Simulation summary

r²SCAN gives Ti₃Al₂O (P4₁32, no. 213) an electron–phonon coupling constant times mean square phonon energy (r2SCAN, including any spin–orbit correction) of 376 meV² and a logarithmic average phonon frequency ω_log in r2SCAN, including any spin-orbit correction of 30.7 meV.